First-principles data

## amorphous Si3N4 with 4.3 NH2 and 4.3 NH per nm², reaction N-H* + Ru(cymene)(chd) → N-Ru(cymene)(chd·H)* (Ru(cymene)(chd) = (1,3-cyclohexadiene)(p-cymene)ruthenium) at a full inhibitor layer of acetic acid (bound by AcOH + NH2* → C2H3O2* + NH3; 4.3 per nm²), less one molecule per cell,, 1.16 nm² cell, gas at 10 Pa
transition-state theory on ωB97M-V//r2SCAN+rVV10 results
remark: not checked against measurements; a spectator ligand has slipped on or left its metal; an unconfirmed saddle; its edge-sharing tetrahedra may be unusually reactive; one patch of a glass that a learned potential made; the product can fall back, so it assumes a further step that takes 1 s; the slab has a lower form; with estimated vibrations
log10 of the net rate per site in s⁻¹, ignoring competing reactions (150 °C): -17.7
log10 of the net rate per site in s⁻¹, ignoring competing reactions (250 °C): -17.0
log10 of the net rate per site in s⁻¹, ignoring competing reactions (350 °C): -16.7

## pristine Ru(0001), reaction HfCl4 → HfCl3* + Cl* at a full inhibitor layer of methanethiol (bound by MeSH → CH3S* + ½ H2; 6.3 per nm²), less one molecule per cell,, supercell area 1.57 nm², p_gas = 10 Pa
transition-state theory on r2SCAN+rVV10 results
remark: not checked against measurements; an unconfirmed saddle; the inhibitors move aside, over an unknown barrier; the product can fall back, so it assumes a further step that takes 1 s; with estimated vibrations
log10 of the net rate per site in s⁻¹, ignoring competing reactions (150 °C): -1.5
log10 of the net rate per site in s⁻¹, ignoring competing reactions (250 °C): -1.1
log10 of the net rate per site in s⁻¹, ignoring competing reactions (350 °C): -0.8

## a-HfO₂ slab with 6.7 surface OH per nm², reaction [C2H5S]* + HfCp(NMe2)3 → NMe2* + [C2H5S]Hf(C5H5)(NMe2)2 (HfCp(NMe2)3 = (cyclopentadienyl)tris(dimethylamido)hafnium) at a full inhibitor layer of ethanethiol (bound by EtSH + OH* → C2H5S* + H2O; 3.3 per nm²), supercell area 1.19 nm², p_gas = 10 Pa
transition-state theory on r2SCAN+rVV10 results
remark: not checked against measurements; an unconfirmed saddle; one patch of a glass that a learned potential made; the separated products may be too high; with estimated vibrations
log10 of the net rate per site in s⁻¹, ignoring competing reactions (150 °C): -10.9
log10 of the net rate per site in s⁻¹, ignoring competing reactions (250 °C): -9.6
log10 of the net rate per site in s⁻¹, ignoring competing reactions (350 °C): -8.8

## a-SiO₂ slab with 4.1 surface OH per nm², reaction [C4H10O3P]* + Ru(PhEt)(Et-chd) → [C4H10O3P]Ru(PhEt)* + Et-chd (Ru(PhEt)(Et-chd) = (1-ethyl-1,4-cyclohexadiene)(ethylbenzene)ruthenium) at a full inhibitor layer of butylphosphonic acid (bound by BuPO3H2 + OH* → PC4H10O3* + H2O; 3.4 per nm²), supercell area 1.45 nm², p_gas = 10 Pa
transition-state theory on rev-vdW-DF2//r2SCAN+rVV10 results
remark: not checked against measurements; no saddle was found; one patch of a glass that a learned potential made; the products lie above the transition state; the slab has a lower form; with estimated vibrations
log10 of the net rate per site in s⁻¹, ignoring competing reactions (150 °C): -30.2
log10 of the net rate per site in s⁻¹, ignoring competing reactions (250 °C): -23.6
log10 of the net rate per site in s⁻¹, ignoring competing reactions (350 °C): -19.2

## pristine W(110), reaction Mo(MeCp)(CO)2(NO) → O* + C8H7MoNO2* (Mo(MeCp)(CO)2(NO) = dicarbonyl(methylcyclopentadienyl)(nitrosyl)molybdenum) at a full inhibitor layer of acetic acid (bound by AcOH → C2H3O2* + ½ H2; 7.4 per nm²), less one molecule per cell,, supercell area 1.48 nm², p_gas = 10 Pa
transition-state theory on rev-vdW-DF2//r2SCAN+rVV10 results
remark: not checked against measurements; a product has no bond to the surface, and might desorb; its electronic state is in doubt; with estimated vibrations
log10 of the net rate per site in s⁻¹, ignoring competing reactions (150 °C): -22.1
log10 of the net rate per site in s⁻¹, ignoring competing reactions (250 °C): -18.9
log10 of the net rate per site in s⁻¹, ignoring competing reactions (350 °C): -16.6

## amorphous Al2O3 with 7.2 OH per nm², reaction O-H* + GaMe3 → O-GaMe2* + CH4 (GaMe3 = trimethylgallium) at a full inhibitor layer of aniline (bound by aniline + OH* → C6H6N* + H2O; 4.5 per nm²), 1.11 nm² cell, gas at 10 Pa
transition-state theory on ωB97M-V//r2SCAN+rVV10 results
remark: not checked against measurements; one patch of a glass that a learned potential made; the slab has a lower form; with estimated vibrations
log10 of the net rate per site in s⁻¹, ignoring competing reactions (150 °C): -14.1
log10 of the net rate per site in s⁻¹, ignoring competing reactions (250 °C): -12.1
log10 of the net rate per site in s⁻¹, ignoring competing reactions (350 °C): -10.7

## bare Mo(110), reaction C3H9Si* + H2 → C3H10Si + H* at a full inhibitor layer of chlorotrimethylsilane (bound by SiMe3Cl → SiC3H9* + Cl*; 2.0 per nm²), 1.54 nm² cell, gas at 10 Pa
transition-state theory on optB88-vdW//r2SCAN+rVV10 results
remark: r2SCAN+rVV10 missed its lab check on layers' densities and losses; a barrierless path may exist; the adsorbed product is no minimum; the products lie above the transition state; the saddle covers only an earlier part of the step
log10 of the net rate per site in s⁻¹, ignoring competing reactions (150 °C): -1.8
log10 of the net rate per site in s⁻¹, ignoring competing reactions (250 °C): 1.3
log10 of the net rate per site in s⁻¹, ignoring competing reactions (350 °C): 1.7
log10 of the net rate per site in s⁻¹, ignoring competing reactions (450 °C): 1.9